{"formula": "In3GaSe4I4", "sg": "P1", "xc": "rVV10", "volume [Å³/atom]": 34.2}
{"formula": "Ta3MoSiP3", "sg": "Amm2", "xc": "DFT-r2SCAN", "phonon-limited resistivity at 300 K [μΩ cm]": 32.9}
{"formula": "AuPt", "sg": "Pmmn", "xc": "DFT-HSE06", "density of states within about 0.2 eV of the Fermi level [states/eV per atom]": 0.539, "mean Fermi velocity [10⁵ m/s]": 6.937}
{"formula": "LiScNiPb", "sg": "F-43m", "xc": "rVV10", "hole mass (harmonic mean over directions) [m_e]": 0.343, "shear modulus (Hill average) [GPa]": 47.81, "Young's modulus (Hill average) [GPa]": 119.5, "elastic constant C11 [GPa]": 123.5, "elastic constant C12 [GPa]": 57.51}
{"formula": "H2Mg2O3", "sg": "P-3m1", "xc": "vdW-DF-cx", "lowest optical phonon at the zone centre (negative if imaginary) [cm⁻¹]": 160.4}
{"formula": "zinc metastannate (ZnSnO3)", "sg": "Amm2", "xc": "DFT-r2SCAN", "mean electron mass [m_e]": 0.26}
{"formula": "BaMgTe2", "sg": "Cmcm", "xc": "DFT-r2SCAN", "volume [Å³/atom]": 37.0}
{"formula": "ordered Al0.5Ga0.5N", "sg": "R3m", "xc": "M06-HF", "remark": "doubtful: the k-points may have missed a band edge, or a crossing of bands", "computed band gap [eV]": 10.20}
{"formula": "ScRh2NiB", "sg": "P4/mmm", "case": "-1.5% biaxial strain in the (110) plane", "xc": "DFT-HSE06", "lowest optical phonon at the zone centre (negative if imaginary) [cm⁻¹]": 111.7}
{"formula": "Hf2SnSb3", "sg": "P-4m2", "case": "+2.25% biaxial strain in the (100) plane", "xc": "WC", "density of states within about 0.2 eV of the Fermi level [states/eV per atom]": 0.383}
{"formula": "antifluorite dimagnesium carbide", "case": "+1.5% biaxial strain in the (001) plane", "xc": "DFT-PBEsol", "remark": "doubtful", "mean electronic relative permittivity": 9.177, "long-wavelength refractive index (mean over directions)": 3.029}
{"formula": "Ti3IrAgIn3", "sg": "P-6", "xc": "DFT-PBEsol", "energy of formation [eV/atom]": -0.35}
{"formula": "Ta3Rh", "sg": "Pm-3n", "xc": "DFT-PBEsol", "volume [Å³/atom]": 16.7}
{"formula": "Mg2CdHg4S7", "sg": "R3m", "case": "+1.5% biaxial strain in the (0001) plane", "xc": "r2SCAN-L", "volume [Å³/atom]": 25.6}
{"formula": "Zr2RuRh", "sg": "Fm-3m", "xc": "DFT (LDA)", "remark": "without LO-TO splitting", "top optical phonon [cm-1]": 209}
{"formula": "Mg5HgS2Te4", "sg": "P3m1", "xc": "PET-OMat-S (machine-learned potential)", "elastic constant C44 [GPa]": 12.07, "Poisson's ratio (Hill average)": 0.353, "longitudinal speed of sound in a polycrystal [km/s]": 3.687, "transverse speed of sound in a polycrystal [km/s]": 1.755, "elastic Debye temperature [K]": 187.5}
{"formula": "CrB-type niobium monoboride", "sg": "Cmcm", "case": "+1.6% biaxial strain in the (001) plane, other dimensions held", "measured": "unstrained NbB (B_f, Cmcm): band gap = 0 eV (a metal, no gap)", "xc": "r2SCAN+D3(BJ)", "computed band gap [eV]": 0.00}
{"formula": "Ta3Mo", "sg": "P4/mmm", "xc": "HSEsol", "computed band gap [eV]": 0.00}
{"formula": "Ta4CoP", "sg": "I422", "xc": "DFT-PBEsol", "remark": "doubtful", "resistivity from phonons at 300 K (in the basal plane) [μΩ cm]": 86.50, "resistivity from phonons at 300 K (along c) [μΩ cm]": 72.78, "electron-phonon coupling constant λ": 0.159, "electrons' mean free path at 300 K [nm]": 6.200}
{"formula": "ordered Mg0.4Cd0.6S", "sg": "R3m", "xc": "MS1", "volume [Å³/atom]": 24.6}
{"formula": "Zr4NiPd", "sg": "P4/mmm", "xc": "SevenNet-l3i5 (machine-learned potential)", "shear modulus (Hill average) [GPa]": 26.82, "Young's modulus (Hill average) [GPa]": 75.16, "elastic constant C11 [GPa]": 163.0, "elastic constant C12 [GPa]": 99.90, "elastic constant C13 [GPa]": 113.1, "elastic constant C33 [GPa]": 167.2}
{"formula": "La10PN", "sg": "P2/m", "xc": "DFT-PBEsol", "bulk modulus [GPa]": 28}
{"formula": "MgDyAlPb2", "sg": "P3m1", "xc": "DFT-HSE06", "density of states within about 0.2 eV of the Fermi level [states/eV per atom]": 0.799, "spin polarisation near the Fermi level [%]": -69.83, "largest spin moment on one atom [μB]": 4.401}
{"formula": "BaSr2ZnSi2O8", "sg": "P-3m1", "case": "-2.25% biaxial strain in the (11-20) plane, other dimensions held", "xc": "DFT-PBEsol", "computed band gap [eV]": 4.86}
{"formula": "Ga3Al2Bi3Sb2", "sg": "C2", "case": "+1.6% biaxial strain in the (001) plane", "xc": "SevenNet-l3i5 (machine-learned potential)", "volume [Å³/atom]": 32.9}
{"formula": "BaMgAsCl", "sg": "P4/nmm", "xc": "vdW-DF-cx", "mean electron mass [m_e]": 0.33}
{"formula": "ScCd2", "sg": "P6/mmm", "xc": "PET-MAD-S 1.6 (machine-learned potential)", "bulk modulus [GPa]": 66}
{"formula": "YAuTe2", "sg": "R-3m", "xc": "evGW0@r2SCAN", "computed band gap [eV]": 2.01}
{"formula": "NiCuAl", "sg": "Imm2", "case": "on the lattice of PtCuAl", "xc": "DFT-HSE06", "computed band gap [eV]": 0.00}
{"formula": "Si6CSn2Ge3", "sg": "C2", "case": "+1.6% biaxial strain in the (001) plane", "xc": "DFT-r2SCAN", "energy relative to the unstrained cell [meV/atom]": 5.857, "mean in-plane stress, positive in tension [GPa]": 2.771}
{"formula": "Sc2Zr2Ag", "sg": "I4/mmm", "xc": "BEEF-vdW", "density of states within about 0.2 eV of the Fermi level [states/eV per atom]": 1.322}
{"formula": "BaPt2Au3", "sg": "Cmmm", "xc": "DFT-PBEsol", "energy of formation [eV/atom]": -0.49}